DFT results

Task: estimate the r²SCAN with spin–orbit coupling result for ZrWMoO₈ (zirconium tungstomolybdate) [R3].
Answer: r²SCAN bandgap including SOC 3.37 eV

Q: What does r²SCAN give for Fe1 Si1 Zr1 [P4/nmm]?
A: The Zr atomic magnetic moment μ(Zr) is -0.05 μ_B and the Fe atomic magnetic moment μ(Fe) is 2.58 μ_B.

Q: What does r²SCAN give for Mn1 Mo1 Ta2 [Fm-3m]?
A: The Fermi-level DOS projected onto Ta 5d orbitals (per eV per Ta atom) is 0.21, the Fermi-level DOS projected onto Mo 4d orbitals (per eV per Mo atom) is 0.30 and the Fermi-level DOS projected onto Mn 3d orbitals (per eV per Mn atom) is 0.54.

Task: estimate the r²SCAN+rVV10 result for LuOBr (lutetium oxide bromide) [R-3m].
Answer: average atomic basin volume of lutetium from Bader analysis 12.4 Å^3, average atomic basin volume of oxygen from Bader analysis 13.6 Å^3 and average atomic basin volume of bromine from Bader analysis 32.9 Å^3

Q: What does r²SCAN+rVV10 give for C₁₆H₁₁MnN₄O₃ [P-1]?
A: The distance between the nearest manganese and carbon atoms is 1.77 Å.

Task: estimate the HSE06 result for C₁₄H₁₂ClNO₂S [P-1].
Answer: calculated electronic band gap 3.97 eV

Q: What does r²SCAN give for Ga2 Mg1 Pd5 [I4/mmm]?
A: The ε″ (interband, 3 eV) is 11 and the ε″ (interband, 5 eV) is 6.1.

Q: What does r²SCAN+U give for Br1 Cr2 O4 P1 [P2₁/c]?
A: The normalized volume derivative of the magnetic moment, (V/M)(dM/dV) is 0.07 and the bulk modulus B is 64.7 GPa.

Task: estimate the r²SCAN+rVV10 result for Ga2 Se4 Sn1 [Cccm].
Answer: E_f -0.60 eV/atom

Task: estimate the r²SCAN result for Mg1 Pd2 Zn10 [Fmmm].
Answer: optical reflectivity R at 450 nm 71 %, optical reflectivity R at 550 nm 74 %, optical reflectivity R at 633 nm 76 % and optical reflectivity R at 650 nm 77 %

Q: What does r²SCAN+rVV10 give for C5H5CoN5O3 [P-1]?
A: The electron band mass is 8.00 mₑ.

Task: estimate the r²SCAN result for Al3 Co1 Si2 Zr3 [P-62m].
Answer: CIELAB lightness 77, CIE 1976 a* coordinate 1, colour coordinate b* 1 and C* value in CIELAB color space 1

Task: estimate the r²SCAN shifted to the HSE06 gap result for KTlCrO4 [Cmcm].
Answer: real part of the refractive index for E ∥ a at 589 nm 2.26, b-axis refractive index at 589 nm 2.20 and index of refraction for c-polarized light (589 nm) 2.16

Q: What does r²SCAN with spin–orbit coupling give for Cr2 Fe1 Ir9 [P4/mmm]?
A: The MAE density is 3.34 MJ/m³, the magneto-crystalline anisotropy energy E_MCA is 1.1 meV per magnetic atom, the μ₀H_K is 21 T, the magnetic hardness parameter κ is 5.02, the upper bound on (BH)_max is 33 kJ/m³ and the net spin magnetization is 0.41 T.

Q: What does r²SCAN+U+rVV10 give for WCl₄ (tungsten(IV) chloride) [P-1]?
A: The mh* (3° from b) is 4.1 mₑ and the mh* at 21° from [111] is 23 mₑ.

Task: estimate the r²SCAN result for Ca3Au [Pnma].
Answer: ε″ (interband, 3 eV) 2.6 and ε″ (interband, 5 eV) 3.5

Task: estimate the HSE06 result for As1 In3 O7 [C222₁].
Answer: calculated electronic band gap 2.54 eV

Task: estimate the r²SCAN result for Ga1 Pt2 Sc1 [P6₃/mmc].
Answer: mean Bader charge on scandium atoms 1.73 e, mean Bader charge on platinum atoms -1.18 e and mean Bader charge on gallium atoms 0.64 e

Task: estimate the r²SCAN result for Ho3 In5 [Cmcm].
Answer: per-atom electron population of the occupied Ho(5d) states 2.2, EF-referenced center of mass of the occupied Ho 5d partial DOS -1.91 eV, per-atom electron population of the occupied In(5s) states 1.1, EF-referenced center of mass of the occupied In 5s partial DOS -5.64 eV, per-atom electron population of the occupied In(5p) states 2.1 and EF-referenced center of mass of the occupied In 5p partial DOS -2.63 eV

Q: What does r²SCAN+rVV10 give for C₄H₈AsOPS₂ [P-1]?
A: The shear modulus μ is 8.2 GPa, the Young's modulus of elasticity is 20.8 GPa, the Poisson's ratio σ is 0.26, the density is 2.11 g/cm^3, the bulk modulus B is 14.5 GPa and the universal anisotropy index A^U is 1.9.

Task: estimate the r²SCAN+rVV10 result for Rb3Ce2BiSe6 [C2/m].
Answer: compression modulus 37 GPa

Task: estimate the r²SCAN result for Ag1 F6 Hg1 In1 [P4₂nm].
Answer: per-atom electron population of the occupied Ag(4d) states 9.9, silver 4d band centre (filled states only, valence band top at zero) -0.73 eV, per-atom electron population of the occupied Hg(5d) states 9.9, mercury 5d band centre (filled states only, valence band top at zero) -5.33 eV, per-atom electron population of the occupied In(5s) states 0.4 and indium 5s band centre (filled states only, valence band top at zero) -6.68 eV

Task: estimate the r²SCAN result for Ca1 Rh4 Zn8 [I4/mmm].
Answer: Fermi-level DOS projected onto Ca 3d orbitals (per eV per Ca atom) 0.33, Fermi-level DOS projected onto Rh 4d orbitals (per eV per Rh atom) 0.41 and Fermi-level DOS projected onto Zn 3d orbitals (per eV per Zn atom) 0.011

Task: estimate the r²SCAN result for Pb2 Se6 Tl2 U1 [C2/m].
Answer: r2SCAN-calculated gap in the absence of spin-orbit effects 0.95 eV

Q: What does r²SCAN give for Ir4 La1 Sn6 [I-42m]?
A: The optical absorption per unit volume of a small spherical particle in water between 400 and 700 nm is 8.2 μm²/μm³ and the optical absorption per unit volume of a small spherical particle in water between 700 and 1350 nm is 4.3 μm²/μm³.

Task: estimate the r²SCAN result for Al2 Au2 Ca1 Mg2 [R-3m].
Answer: magnitude of the Mg quadrupole coupling constant 0.312 MHz, maximum magnesium nuclear quadrupole resonance (NQR) frequency 0.094 MHz, main component Vzz of the EFG tensor at Al 4.95 ×10²¹ V/m², EFG asymmetry parameter η at the Al site 0.00, magnitude of the Al quadrupole coupling constant 17.6 MHz and maximum aluminum nuclear quadrupole resonance (NQR) frequency 5.27 MHz

Task: estimate the r²SCAN result for Al2 Cu1 Pt4 Zn1 [R-3m].
Answer: E_f -0.76 eV/atom

Q: What does r²SCAN give for Eu1 O8 Tl1 W2 [C2/c]?
A: The E_above_hull is 0.0 meV per atom, the cohesive energy Ec is 6.01 eV/atom, the density is 8.61 g/cm^3 and the ΔEf with SOC is -2.416 eV/atom.

Q: What does r²SCAN+rVV10 give for C₁₄H₁₅NO₂S [P-1]?
A: The shear modulus μ is 5.2 GPa, the Young's modulus of elasticity is 13.7 GPa, the Poisson's ratio σ is 0.31, the density is 1.41 g/cm^3, the bulk modulus B is 11.6 GPa and the universal anisotropy index A^U is 2.0.

Task: estimate the r²SCAN result for Fe1 Zn1 Zr1 [Imma].
Answer: electronic DOS at the Fermi energy 0.70 per eV per atom

Task: estimate the HSE06 result for As1 Ca2 Cl3 Sr1 [P4/mmm].
Answer: calculated electronic band gap 2.35 eV

Q: What does r²SCAN+U give for Fe1 O6 Rh1 Sr3 [R-3c]?
A: The Fe atomic magnetic moment μ(Fe) is 3.96 μ_B, the Rh atomic magnetic moment μ(Rh) is 0.06 μ_B and the O atomic magnetic moment μ(O) is 0.11 μ_B.